formula	case	functional	remark	result
amorphous mixed oxide of indium, gallium and zinc in the atomic proportions 3:1:2	O atom (neighbours In at 2.12 Å (which has 4 O), In at 2.17 Å (5 O), Zn at 2.18 Å (4 O), In at 2.22 Å (5 O); 2.54 Å from the defect) at interstitial H (charge -1; as H on metal; nearest metals Zn at 1.8 Å, In at 1.8 Å, Ga at 2.3 Å, Zn at 2.6 Å and In at 3.5 Å)	HSE06 ΔSCF on r²SCAN geometries	not checked against measurements; a learned potential made the glass; usually not the lowest form at this charge; without the cell's charged background, about 0.2 eV higher per unit of positive charge	core-level O 1s binding-energy shift (relative to its element's mean in the defect-free film) -0.27 eV
amorphous InGaZnO4 with a low mass density of 5.24 g cm⁻³	O atom (neighbours Zn at 1.84 Å (which has 3 O), Ga at 1.86 Å (4 O), Zn at 1.90 Å (4 O); 3.05 Å from the defect) at an O vacancy (charge +2; the missing O was bonded to 2 Ga and 1 Zn; nearest metals Zn at 2.8 Å, Ga at 3.0 Å, Ga at 3.1 Å, Ga at 3.1 Å and Zn at 3.1 Å)	LAK ΔSCF on r²SCAN geometries	not checked against measurements; a learned potential made the glass; includes a lasting rearrangement of the glass; without the cell's charged background, about 0.2 eV higher per unit of positive charge	core-level O 1s binding-energy shift (relative to its element's mean in the defect-free film) 0.70 eV
amorphous mixed oxide of indium, gallium and zinc in the atomic proportions 2:1:1	O atom (neighbours Ga at 1.84 Å (which has 3 O), Ga at 1.85 Å (4 O), In at 2.32 Å (5 O); 2.38 Å from the defect) at an O vacancy holding one H (charge -1; as H on metal; the missing O was bonded to 1 In, 1 Ga and 2 Zn; nearest metals In at 1.8 Å, Zn at 2.0 Å, Zn at 2.3 Å, Ga at 2.7 Å and Ga at 3.5 Å)	r²SCAN ΔSCF	not checked against measurements; a learned potential made the glass; it may ionize in a larger cell; metals trap two of the electrons, and in HSE06 such forms are almost never as stable as charge +1; without the cell's charged background, about 0.2 eV higher per unit of positive charge	core-level O 1s binding-energy shift (relative to its element's mean in the defect-free film) -0.14 eV
amorphous mixed oxide of indium, gallium and zinc in the atomic proportions 1:1:4	O atom (neighbours Ga at 1.83 Å (which has 4 O), Zn at 1.98 Å (4 O), In at 2.14 Å (5 O)), quenched sample no. 3, free of defects	HSE06 ΔSCF on r²SCAN geometries	not checked against measurements; a learned potential made the glass	core-level O 1s binding-energy shift (relative to its element's mean in the defect-free film) -0.23 eV
HfO2 (monoclinic, (001) orientation) on SiO2 (amorphous)	O atom (bonded to 1 Si at 1.65 Å and 2 Hf at 2.11 to 2.37 Å; 1.6 Å from the defect's centre; 0.1 Å into the amorphous SiO2 from the interface) at an O vacancy with added 2 H (charge +2; 0.1 Å into the monoclinic HfO2 from the interface) in a stack	PBEsol ΔSCF on HSE06 geometries	atoms' shifts narrowly missed their lab check; one small model of the interface; includes this model's interface dipole	core-level O 1s binding-energy shift (relative to the mean line inside the monoclinic HfO2 without the defect) 1.76 eV; initial-state part of the O 1s shift (relative to the mean line inside the monoclinic HfO2 without the defect) 1.13 eV; final-state (screening) part of the O 1s shift (relative to the mean line inside the monoclinic HfO2 without the defect) 0.63 eV
SiO2(101) (α-cristobalite, single SiOH: 4.9 nm⁻²)	O atom (in Cl3MoO; bonded to Mo) of the adsorbed product of the step O-H* + MoOCl4 → O-MoOCl3* + HCl, adsorption density 0.61 nm⁻²	r²SCAN ΔSCF on r²SCAN+rVV10 geometries	not checked against measurements; the product may have lower forms; less sure, as electrons probably drifted into a level that the hole pulls down	core-level O 1s binding-energy shift (relative to O bonded to Mo in gaseous MoOCl4) -0.68 eV; final-state (screening) part of the O 1s shift (relative to O bonded to Mo in gaseous MoOCl4) -0.72 eV
dimer-reconstructed Si0.5Ge0.5(100) bearing OH on Si and H on Ge in all dimers, in an alternating left-right pattern along the row	O atom (in Cl2HMoO2; bonded to Mo; accepting an H bond from O) of reacted MoO2Cl2 (split into Cl2MoO (on Ge and H) and O (on Ge and Si)), adsorption density 0.82 nm⁻²	r²SCAN ΔSCF on r²SCAN+rVV10 geometries	not checked against measurements; one random arrangement of the alloy; other products may be lower; less sure, as electrons probably drifted into a level that the hole pulls down	core-level O 1s binding-energy shift (relative to O bonded to Mo in gaseous MoO2Cl2) -2.78 eV; final-state (screening) part of the O 1s shift (relative to O bonded to Mo in gaseous MoO2Cl2) -2.15 eV
aluminum-doped HfO2/SiO2 on (001) silicon	O atom (bonded to 2 Si at 1.60 to 1.67 Å with an angle of 137°; 1.6 Å from the defect's centre; 0.2 Å into the Si from the Si/SiO2 interface at the channel's upper face) at a Si dangling bond (backed by two Si and one O) (charge +1; 1.0 Å into the Si from the Si/SiO2 interface at the channel's upper face) in a stack	HSE06 ΔSCF	atoms' shifts narrowly missed their lab check; one small model of the interface	core-level O 1s binding-energy shift (relative to the same atom without the defect) 0.85 eV